Simulation summary

| crystal | symmetry | case | theory | remark | result |
|---|---|---|---|---|---|
| Ruddlesden-Popper dibarium stannate | I4/mmm, tetragonal | - | r2SCAN | - | phonon thermal conductivity κph in the direction where it is highest, from the Boltzmann equation with r2SCAN at 300 K 6.64 W/m-K |
| AsRuTe | P2_1/c, monoclinic | - | r2SCAN | - | phonon thermal conductivity κph in the direction where it is highest, from the Boltzmann equation with r2SCAN at 300 K 23.79 W/m-K |
| Fe-V-Al compound Fe2VAl | Fm-3m, cubic | - | r2SCAN | - | phonon thermal conductivity κph in the direction where it is highest, from the Boltzmann equation with r2SCAN at 300 K 89.94 W/m-K |
| CdCu2S2SiTe2 | C2, monoclinic | - | r2SCAN | - | phonon thermal conductivity κph in the direction where it is highest, from the Boltzmann equation with r2SCAN at 300 K 3.91 W/m-K; lattice contribution to the thermal conductivity at 300 K (directional average, single isotope per element, r2SCAN + BTE) 3.80 W/m-K; proportion of heat-carrying phonon scattering due to four-phonon interactions in an r2SCAN BTE calculation at 300 K 13.2 %; MFP below which phonons contribute 50% of κ_lat at 300 K (r²SCAN, BTE) 136.1 nm; lattice thermal conductivity along the a axis at 300 K from the Boltzmann transport equation with r2SCAN 3.61 W/m-K; b-axis κl at T = 300 K obtained by solving the BTE with the r²SCAN functional 3.91 W/m-K |
| scheelite-type barium molybdate(VI) | I4_1/a, tetragonal | - | r2SCAN | - | phonon thermal conductivity κph in the direction where it is highest, from the Boltzmann equation with r2SCAN at 300 K 2.75 W/m-K; κL(isotopically pure)/κL(natural) − 1 (r2SCAN, 300 K) 0.8 % |
| Ag2BeSiS4 | I-4 | - | r2SCAN | - | phonon thermal conductivity κph in the direction where it is highest, from the Boltzmann equation with r2SCAN at 300 K 1.52 W/m-K |
| Cu2GeS3SeZn | Cm, monoclinic | - | r2SCAN | - | phonon thermal conductivity κph in the direction where it is highest, from the Boltzmann equation with r2SCAN at 300 K 8.36 W/m-K |
| YZrO3 (yttrium zirconium oxide) | C2, monoclinic | - | r2SCAN | - | phonon thermal conductivity κph in the direction where it is highest, from the Boltzmann equation with r2SCAN at 300 K 2.79 W/m-K |
| B1 magnesium selenide | - | - | r2SCAN | - | phonon thermal conductivity κph in the direction where it is highest, from the Boltzmann equation with r2SCAN at 300 K 10.69 W/m-K |
| ZrCuSiAs-type AsLaOZn | - | - | r2SCAN | - | phonon thermal conductivity κph in the direction where it is highest, from the Boltzmann equation with r2SCAN at 300 K 7.63 W/m-K |
| kesterite Ag2Se4SiZn | - | - | r2SCAN | - | phonon thermal conductivity κph in the direction where it is highest, from the Boltzmann equation with r2SCAN at 300 K 0.60 W/m-K |
| AlCdSbTe | Pca2_1, orthorhombic | temperature: 300 | r2SCAN | - | phonon thermal conductivity κph in the direction where it is highest, from the Boltzmann equation with r2SCAN at 300 K 5.07 W/m-K; lattice contribution to the thermal conductivity at 300 K (directional average, single isotope per element, r2SCAN + BTE) 4.39 W/m-K; proportion of heat-carrying phonon scattering due to four-phonon interactions in an r2SCAN BTE calculation at 300 K 13.0 %; MFP below which phonons contribute 50% of κ_lat at 300 K (r²SCAN, BTE) 203.9 nm; lattice thermal conductivity along the a axis at 300 K from the Boltzmann transport equation with r2SCAN 3.82 W/m-K; b-axis κl at T = 300 K obtained by solving the BTE with the r²SCAN functional 4.12 W/m-K |
| O2Sc2Se | P-3m1, trigonal | temperature: 300 | r2SCAN | - | phonon thermal conductivity κph in the direction where it is highest, from the Boltzmann equation with r2SCAN at 300 K 12.99 W/m-K; lattice contribution to the thermal conductivity at 300 K (directional average, single isotope per element, r2SCAN + BTE) 12.74 W/m-K; proportion of heat-carrying phonon scattering due to four-phonon interactions in an r2SCAN BTE calculation at 300 K 4.6 %; MFP below which phonons contribute 50% of κ_lat at 300 K (r²SCAN, BTE) 29.9 nm; lattice thermal conductivity along the a axis at 300 K from the Boltzmann transport equation with r2SCAN 12.99 W/m-K; b-axis κl at T = 300 K obtained by solving the BTE with the r²SCAN functional 12.99 W/m-K |
| ScIn3S6 (scandium indium sulfide) | R3, rhombohedral | - | r2SCAN | - | phonon thermal conductivity κph in the direction where it is highest, from the Boltzmann equation with r2SCAN at 300 K 3.09 W/m-K |
| Mg2GeO4 | Pnma | - | r2SCAN | - | phonon thermal conductivity κph in the direction where it is highest, from the Boltzmann equation with r2SCAN at 300 K 10.09 W/m-K |
| TmCuMo2O8 (thulium copper molybdenum oxide) | C2/c, monoclinic | - | r2SCAN | - | phonon thermal conductivity κph in the direction where it is highest, from the Boltzmann equation with r2SCAN at 300 K 3.51 W/m-K; κL(isotopically pure)/κL(natural) − 1 (r2SCAN, 300 K) 0.3 % |
| GeP4Sr4 | P-43n, cubic | - | r2SCAN+rVV10 | - | phonon thermal conductivity κph in the direction where it is highest, from the Boltzmann equation with r2SCAN at 300 K 3.41 W/m-K |
| AsScTe | Pnma, orthorhombic | - | r2SCAN | - | phonon thermal conductivity κph in the direction where it is highest, from the Boltzmann equation with r2SCAN at 300 K 5.76 W/m-K |
| chalcopyrite BeP2Si | - | - | r2SCAN | - | phonon thermal conductivity κph in the direction where it is highest, from the Boltzmann equation with r2SCAN at 300 K 131.02 W/m-K |
| Ag2MgSiTe4 | I-4, tetragonal | temperature: 300 | r2SCAN+rVV10 | - | phonon thermal conductivity κph in the direction where it is highest, from the Boltzmann equation with r2SCAN at 300 K 0.86 W/m-K; lattice contribution to the thermal conductivity at 300 K (directional average, single isotope per element, r2SCAN + BTE) 0.84 W/m-K; proportion of heat-carrying phonon scattering due to four-phonon interactions in an r2SCAN BTE calculation at 300 K 25.4 %; MFP below which phonons contribute 50% of κ_lat at 300 K (r²SCAN, BTE) 30.2 nm; lattice thermal conductivity along the a axis at 300 K from the Boltzmann transport equation with r2SCAN 0.86 W/m-K; b-axis κl at T = 300 K obtained by solving the BTE with the r²SCAN functional 0.86 W/m-K |
| TiO(SO4) | C2/c | - | r2SCAN | - | phonon thermal conductivity κph in the direction where it is highest, from the Boltzmann equation with r2SCAN at 300 K 3.97 W/m-K |
| CsMgP (cesium magnesium phosphide) | P4/nmm, tetragonal | - | r2SCAN | - | phonon thermal conductivity κph in the direction where it is highest, from the Boltzmann equation with r2SCAN at 300 K 4.47 W/m-K |
| GeK2P2 | Ibam, orthorhombic | - | r2SCAN+rVV10 | - | phonon thermal conductivity κph in the direction where it is highest, from the Boltzmann equation with r2SCAN at 300 K 3.28 W/m-K |
| MgCo2O4 | Fd-3m | - | r2SCAN | - | phonon thermal conductivity κph in the direction where it is highest, from the Boltzmann equation with r2SCAN at 300 K 64.22 W/m-K |
| SrZn2N2 | P-3m1 | - | r2SCAN | - | phonon thermal conductivity κph in the direction where it is highest, from the Boltzmann equation with r2SCAN at 300 K 8.94 W/m-K |
| wurtzite ZnTe | P63mc | - | r2SCAN+rVV10 | - | phonon thermal conductivity κph in the direction where it is highest, from the Boltzmann equation with r2SCAN at 300 K 17.22 W/m-K |
| OPSmZn | R-3m, rhombohedral | - | r2SCAN | - | phonon thermal conductivity κph in the direction where it is highest, from the Boltzmann equation with r2SCAN at 300 K 10.77 W/m-K |
| Zn3BeO4 (zinc beryllium oxide) | I-42m, tetragonal | - | r2SCAN | - | phonon thermal conductivity κph in the direction where it is highest, from the Boltzmann equation with r2SCAN at 300 K 23.68 W/m-K; κL(isotopically pure)/κL(natural) − 1 (r2SCAN, 300 K) 7.7 % |
| LaOPZn | P4/nmm, tetragonal | - | r2SCAN | - | phonon thermal conductivity κph in the direction where it is highest, from the Boltzmann equation with r2SCAN at 300 K 10.06 W/m-K |
| CsGaSe3 (cesium gallium selenide) | P2_1/c, monoclinic | - | r2SCAN+rVV10 | - | phonon thermal conductivity κph in the direction where it is highest, from the Boltzmann equation with r2SCAN at 300 K 0.47 W/m-K |
| B6O | R-3m | temperature: 300 | r2SCAN | - | phonon thermal conductivity κph in the direction where it is highest, from the Boltzmann equation with r2SCAN at 300 K 270.53 W/m-K; lattice contribution to the thermal conductivity at 300 K (directional average, single isotope per element, r2SCAN + BTE) 284.02 W/m-K; proportion of heat-carrying phonon scattering due to four-phonon interactions in an r2SCAN BTE calculation at 300 K 1.0 %; MFP below which phonons contribute 50% of κ_lat at 300 K (r²SCAN, BTE) 725.0 nm; lattice thermal conductivity along the a axis at 300 K from the Boltzmann transport equation with r2SCAN 270.53 W/m-K; b-axis κl at T = 300 K obtained by solving the BTE with the r²SCAN functional 270.53 W/m-K |
| Ge3Se2Te | P-3m1, trigonal | temperature: 300 | r2SCAN+rVV10 | without scattering by electrons; metallic, and in good metals electrons carry most of the heat; the lattice part leaves out scattering by electrons, so may be too high | phonon thermal conductivity κph in the direction where it is highest, from the Boltzmann equation with r2SCAN at 300 K 5.95 W/m-K; lattice contribution to the thermal conductivity at 300 K (directional average, single isotope per element, r2SCAN + BTE) 4.21 W/m-K; lattice thermal conductivity along the a axis at 300 K from the Boltzmann transport equation with r2SCAN 5.95 W/m-K; b-axis κl at T = 300 K obtained by solving the BTE with the r²SCAN functional 5.95 W/m-K; c-axis phonon thermal conductivity κph at T = 300 K (Boltzmann transport equation, r²SCAN meta-GGA) 0.44 W/m-K |